DFT results

Calculations on the (101) surface of Ti3Mo2Zn (P4/mmm) (12.0 Å film) with r²SCAN (remark: doubtful: the average over energy may be far from the value at the Fermi level itself, and can even change the other way) yield a density of states within about 0.2 eV of the Fermi energy of 1.023 states/eV per atom.

With HSE06, we obtain for Cs₂ZnSnTe₄(100) (I-42m) (4.5 Å film) an ionization potential of 5.6 eV.

Calculations on the (100) facet of CoGe (cobalt monogermanide) (Pnma) (8.0 Å film) with BEEF-vdW yield a density of states within about 0.2 eV of the Fermi energy of 0.852 states/eV per atom, a spin polarisation in the vicinity of the Fermi level of -30.08 % and a maximum atom-resolved spin moment of 1.178 μ_B.

With HSE06, we obtain for a neutral missing oxygen atom (2-fold site) in ScAgCr₂O₈ (I-4m2) (36-atom cell) a computed energy separation between the highest filled and lowest empty states of 1.990 eV, a net μ_spin per cell of 2 μ_B and a maximum atom-resolved spin moment of 0.857 μ_B.

Calculations on a gallium dopant on an indium site in Ti₂InN MAX phase (1 in 8) with LDA (remark: doubtful: it includes the strain energy of another functional's geometry) yield a ΔE_sub of -0.3 eV.

Calculations on the (11-20) facet of VS (vanadium monosulfide) (P-6m2) (7.8 Å film) with PBEsol+DMFT yield a largest screened d-shell local moment in the paramagnetic phase of 2.041 μ_B and a maximum equal-time d-shell moment of 2.584 μ_B.

With LDA, we obtain for Hf₅N₄(101) (I4/m) (11.5 Å film) a WF of 3.6 eV.

With r²SCAN, we obtain for ScRhAs(10-10) (P-62m) (22.7 Å film) a density of states within about 0.2 eV of the Fermi energy of 0.659 states/eV per atom.